DFT results

Mg2C3(100) surface in C2/m, monoclinic (4.7 Å film) was studied in DFT (PBEsol), where its electron affinity χ equals 2.86 eV.
Within HISS+SOC, neutral Va_Se (next to 3 Bi) in a sheet of BiAsSe3 (45-atom cell) (remark: doubtful) is found to have an electron affinity χ of 5.08 eV.